Relaxed structures from a DFT study of interstitial C next to interstitial O in SiC (P63mc); 4H polytype

They can include metastable forms, forms that only their symmetry keeps from distorting, and reference structures, such as a clean host or a free molecule. Many lattices were held, and may come from another functional. Learned potentials proposed many of the starting structures, and made any amorphous part.

A supercell with the defect (49 C, 1 O and 48 Si atoms, charge -1, net moment 1 μB), relaxed in r2SCAN:
98
Lattice="9.2337 5.3311 0 -9.2337 5.3311 0 0 5.3311 10.0772" pbc="T T T"
Si -2.994 5.247 0.028
Si -6.155 5.289 0.01
Si -0.083 10.578 0.028
Si 1.387 2.443 0.134
Si -4.464 7.774 0.134
C -1.533 2.647 1.892
C -6.156 5.324 1.893
C -3.042 5.305 1.916
C 0.007 5.316 1.88
C 3.078 5.327 1.874
C 6.149 5.316 1.881
C -1.545 7.978 1.891
C 1.534 7.997 1.88
C 4.621 7.997 1.88
C -0.036 10.636 1.916
C 1.501 2.638 1.961
C -4.579 7.968 1.961
Si -4.604 4.442 2.514
Si -1.52 4.42 2.541
Si 1.535 4.439 2.519
Si 4.622 4.438 2.52
Si -6.155 7.102 2.526
Si -0.003 7.094 2.507
Si 3.078 7.112 2.516
Si 6.16 7.094 2.508
Si -1.556 9.75 2.541
Si 1.527 9.773 2.514
Si -0.028 1.745 2.57
Si -3.047 7.076 2.57
C -1.527 4.435 4.431
C 1.539 4.453 4.407
C -6.155 7.143 4.389
C -3.067 7.102 4.445
C -0.014 7.1 4.384
C 3.079 7.119 4.395
C 6.172 7.1 4.385
C -4.616 9.784 4.407
C -1.549 9.766 4.43
C 1.536 9.793 4.386
C 4.623 9.794 4.385
C -0.008 12.432 4.444
Si 3.078 5.341 5.042
Si -7.696 8.012 5.039
Si -4.614 8.012 5.04
Si 1.512 8.01 4.984
Si 4.644 8.011 4.985
Si 3.079 10.707 4.98
Si -3.074 5.326 5.053
Si 0.007 5.34 5.059
Si -1.533 7.994 5.057
Si 7.691 7.994 5.057
Si -3.085 10.671 5.059
Si -0.003 10.656 5.053
C 1.461 8.052 6.807
C 4.693 8.054 6.808
C 3.078 10.758 6.808
C 0.015 5.359 6.937
C -4.611 8.024 6.922
C -1.543 8.007 6.94
C -6.157 10.653 6.906
C -3.094 10.692 6.937
C -0.005 10.677 6.939
C 6.16 10.678 6.939
C -1.536 13.338 6.939
C 1.532 13.354 6.922
Si 3.075 8.945 7.354
Si -6.157 8.906 7.544
Si 0.005 8.895 7.541
Si 6.148 8.896 7.541
Si 1.544 11.577 7.529
Si 4.609 11.577 7.529
Si -1.529 6.226 7.559
Si 1.597 6.298 7.612
Si -3.076 8.915 7.554
Si -4.677 11.63 7.612
Si -1.551 11.557 7.559
Si -0.005 14.245 7.554
O 3.078 7.307 8.361
C 3.07 9.4 9.112
C -6.156 8.871 9.446
C 1.509 11.627 9.438
C 4.646 11.625 9.438
C 1.418 6.054 9.515
C -1.563 6.184 9.458
C 0.033 8.845 9.459
C 6.122 8.845 9.458
C -3.03 8.851 9.452
C -4.497 11.385 9.515
C -1.515 11.515 9.458
C -0.049 14.181 9.453
C 3.079 8.071 9.569
Si -4.59 8.029 10.065
Si -1.528 7.955 10.073
Si 0.035 10.643 10.066
Si 6.123 10.642 10.066
Si 3.077 10.865 10.075
Si -1.55 13.285 10.073
Si 1.512 13.361 10.065

A supercell with the defect (49 C, 1 O and 48 Si atoms, charge -1, net moment 1 μB), relaxed in HSE06:
98
Lattice="9.2337 5.3311 0 -9.2337 5.3311 0 0 5.3311 10.0772" pbc="T T T"
Si -2.993 5.247 0.028
Si -6.155 5.293 0.007
Si -0.084 10.578 0.028
Si 1.387 2.443 0.134
Si -4.463 7.774 0.135
C -1.533 2.647 1.892
C -6.156 5.325 1.892
C -3.042 5.305 1.916
C 0.007 5.317 1.88
C 3.078 5.327 1.875
C 6.149 5.316 1.881
C -1.546 7.978 1.891
C 1.534 7.997 1.88
C 4.621 7.997 1.88
C -0.035 10.636 1.915
C 1.501 2.639 1.962
C -4.579 7.969 1.963
Si -4.604 4.443 2.513
Si -1.52 4.42 2.541
Si 1.535 4.439 2.52
Si 4.622 4.439 2.521
Si -6.155 7.103 2.525
Si -0.003 7.094 2.506
Si 3.078 7.112 2.516
Si 6.16 7.094 2.507
Si -1.556 9.751 2.541
Si 1.528 9.774 2.513
Si -0.029 1.745 2.57
Si -3.047 7.076 2.571
C -1.527 4.435 4.431
C 1.539 4.453 4.408
C -6.155 7.143 4.389
C -3.067 7.102 4.446
C -0.015 7.1 4.384
C 3.079 7.118 4.395
C 6.172 7.1 4.384
C -4.616 9.784 4.408
C -1.549 9.766 4.43
C 1.536 9.793 4.386
C 4.623 9.794 4.385
C -0.008 12.431 4.445
Si 3.078 5.341 5.043
Si -7.696 8.012 5.039
Si -4.614 8.012 5.039
Si 1.512 8.009 4.983
Si 4.643 8.01 4.984
Si 3.079 10.707 4.979
Si -3.074 5.326 5.053
Si 0.007 5.341 5.059
Si -1.533 7.994 5.057
Si 7.69 7.994 5.057
Si -3.085 10.672 5.059
Si -0.003 10.656 5.053
C 1.462 8.05 6.808
C 4.691 8.052 6.808
C 3.078 10.756 6.808
C 0.015 5.36 6.937
C -4.612 8.024 6.923
C -1.543 8.008 6.941
C -6.157 10.655 6.908
C -3.096 10.692 6.937
C -0.005 10.677 6.94
C 6.16 10.678 6.939
C -1.536 13.339 6.94
C 1.532 13.353 6.922
Si 3.075 8.943 7.352
Si -6.157 8.906 7.544
Si 0.006 8.895 7.542
Si 6.148 8.896 7.541
Si 1.545 11.575 7.53
Si 4.609 11.576 7.53
Si -1.529 6.226 7.559
Si 1.596 6.298 7.612
Si -3.077 8.915 7.554
Si -4.677 11.631 7.613
Si -1.552 11.558 7.559
Si -0.004 14.245 7.554
O 3.078 7.306 8.369
C 3.07 9.395 9.111
C -6.156 8.872 9.446
C 1.51 11.627 9.439
C 4.646 11.626 9.439
C 1.417 6.055 9.513
C -1.563 6.185 9.458
C 0.033 8.845 9.459
C 6.122 8.846 9.458
C -3.029 8.851 9.452
C -4.496 11.386 9.513
C -1.515 11.516 9.458
C -0.049 14.181 9.453
C 3.079 8.063 9.561
Si -4.59 8.03 10.064
Si -1.527 7.955 10.073
Si 0.035 10.643 10.065
Si 6.123 10.643 10.066
Si 3.077 10.864 10.075
Si -1.55 13.286 10.073
Si 1.512 13.362 10.065

A supercell with the defect (49 C, 1 O and 48 Si atoms, charge -1, net moment 1 μB), relaxed in PBEsol:
98
Lattice="9.2337 5.3311 0 -9.2337 5.3311 0 0 5.3311 10.0772" pbc="T T T"
Si -2.988 5.244 0.031
Si -6.154 5.296 0.004
Si 3.076 5.533 0.004
Si -0.089 10.576 0.031
Si 1.378 2.444 0.135
Si -4.452 7.773 0.136
C -1.533 2.648 1.892
C -6.156 5.327 1.89
C -3.041 5.305 1.918
C 0.007 5.317 1.879
C 3.078 5.327 1.879
C 6.149 5.316 1.88
C -1.546 7.979 1.891
C 1.534 7.998 1.88
C 4.621 7.998 1.88
C -0.036 10.637 1.917
C 1.501 2.642 1.963
C -4.578 7.971 1.964
Si -4.604 4.444 2.511
Si -1.518 4.42 2.543
Si 1.535 4.441 2.521
Si 4.622 4.44 2.522
Si -6.155 7.105 2.521
Si -0.003 7.095 2.505
Si 3.079 7.113 2.516
Si 6.16 7.095 2.506
Si -1.557 9.75 2.543
Si 1.528 9.775 2.511
Si -0.029 1.745 2.571
Si -3.046 7.076 2.572
C -1.527 4.434 4.432
C 1.539 4.454 4.408
C -6.155 7.147 4.387
C -3.067 7.102 4.448
C -0.015 7.1 4.382
C 3.079 7.118 4.395
C 6.173 7.1 4.384
C -4.615 9.785 4.408
C -1.549 9.766 4.432
C 1.537 9.794 4.386
C 4.622 9.795 4.385
C -0.008 12.431 4.447
Si 3.078 5.341 5.042
Si -7.697 8.012 5.04
Si -4.614 8.012 5.04
Si 1.513 8.009 4.981
Si 4.643 8.01 4.982
Si 3.079 10.709 4.976
Si -3.073 5.325 5.054
Si 0.007 5.341 5.058
Si -1.532 7.994 5.059
Si 7.69 7.993 5.059
Si -3.084 10.672 5.059
Si -0.003 10.655 5.054
C 1.462 8.047 6.808
C 4.69 8.052 6.81
C 3.078 10.762 6.807
C 0.015 5.36 6.937
C -4.611 8.024 6.924
C -1.542 8.008 6.942
C -6.157 10.653 6.907
C -3.096 10.693 6.937
C -0.005 10.678 6.941
C 6.16 10.679 6.941
C -1.537 13.339 6.941
C 1.531 13.354 6.923
Si 3.073 8.953 7.344
Si -6.157 8.905 7.544
Si 0.006 8.896 7.544
Si 6.147 8.897 7.543
Si 1.545 11.575 7.532
Si 4.609 11.575 7.531
Si -1.53 6.227 7.56
Si 1.588 6.292 7.607
Si -3.077 8.916 7.554
Si -4.67 11.626 7.609
Si -1.552 11.558 7.56
Si -0.005 14.245 7.554
O 3.079 7.296 8.368
C 3.062 9.393 9.114
C -6.156 8.873 9.445
C 1.509 11.628 9.439
C 4.646 11.624 9.438
C 1.415 6.052 9.511
C -1.564 6.184 9.458
C -3.028 8.848 9.451
C 0.032 8.847 9.457
C 6.123 8.847 9.457
C -4.493 11.382 9.512
C -1.514 11.515 9.457
C -0.05 14.179 9.452
C 3.082 8.057 9.556
Si -4.591 8.032 10.065
Si -1.526 7.954 10.074
Si 0.037 10.643 10.065
Si 6.122 10.642 10.065
Si -1.551 13.284 10.073
Si 1.513 13.366 10.065

A supercell with the defect (49 C, 1 O and 48 Si atoms, charge -1, net moment 1 μB), relaxed in RPBE:
98
Lattice="9.2337 5.3311 0 -9.2337 5.3311 0 0 5.3311 10.0772" pbc="T T T"
Si -2.987 5.244 0.032
Si -6.155 5.295 0.005
Si 3.077 5.54 0.004
Si -0.09 10.575 0.031
Si 1.377 2.441 0.136
Si -4.453 7.772 0.137
C -1.533 2.648 1.891
C -6.156 5.327 1.891
C -3.041 5.305 1.918
C 0.007 5.317 1.879
C 3.078 5.327 1.878
C 6.149 5.316 1.88
C -1.546 7.979 1.89
C 1.534 7.997 1.88
C 4.621 7.998 1.88
C -0.036 10.636 1.918
C 1.5 2.641 1.965
C -4.578 7.97 1.966
Si -4.604 4.444 2.511
Si -1.518 4.419 2.543
Si 1.535 4.441 2.521
Si 4.622 4.44 2.522
Si -6.155 7.104 2.522
Si -0.004 7.094 2.505
Si 3.079 7.113 2.516
Si 6.16 7.094 2.506
Si -1.558 9.75 2.543
Si 1.528 9.775 2.511
Si -0.03 1.745 2.572
Si -3.046 7.075 2.573
C -1.527 4.434 4.432
C 1.539 4.454 4.407
C -6.155 7.146 4.388
C -3.067 7.101 4.448
C -0.015 7.099 4.382
C 3.079 7.118 4.395
C 6.173 7.099 4.383
C -4.615 9.785 4.408
C -1.549 9.765 4.431
C 1.536 9.794 4.385
C 4.622 9.795 4.384
C -0.008 12.431 4.447
Si 3.078 5.341 5.041
Si -7.697 8.012 5.039
Si -4.614 8.012 5.04
Si 1.513 8.009 4.98
Si 4.643 8.01 4.981
Si 3.079 10.708 4.975
Si -3.074 5.325 5.054
Si 0.007 5.34 5.058
Si -1.532 7.993 5.059
Si 7.69 7.993 5.059
Si -3.084 10.671 5.058
Si -0.003 10.655 5.054
C 1.46 8.048 6.806
C 4.693 8.051 6.807
C 3.078 10.762 6.806
C 0.014 5.359 6.936
C -4.611 8.024 6.924
C -1.543 8.007 6.942
C -6.157 10.652 6.906
C -3.095 10.692 6.936
C -0.005 10.677 6.941
C 6.16 10.678 6.941
C -1.537 13.338 6.941
C 1.531 13.354 6.923
Si 3.074 8.951 7.346
Si -6.157 8.905 7.544
Si 0.006 8.896 7.543
Si 6.148 8.897 7.543
Si 1.545 11.575 7.532
Si 4.609 11.575 7.531
Si -1.53 6.227 7.56
Si 1.587 6.292 7.606
Si -3.076 8.915 7.554
Si -4.668 11.624 7.607
Si -1.551 11.558 7.56
Si -0.005 14.245 7.554
O 3.078 7.3 8.367
C 3.066 9.401 9.114
C -6.156 8.873 9.444
C 1.508 11.629 9.438
C 4.648 11.626 9.438
C 1.414 6.05 9.511
C -1.565 6.184 9.457
C -3.028 8.849 9.451
C 0.033 8.847 9.457
C 6.122 8.847 9.457
C -4.492 11.381 9.512
C -1.513 11.515 9.457
C -0.051 14.179 9.451
C 3.081 8.067 9.571
Si -4.59 8.033 10.065
Si -1.525 7.954 10.073
Si 0.036 10.642 10.065
Si 6.122 10.642 10.065
Si -1.552 13.284 10.072
Si 1.512 13.366 10.065
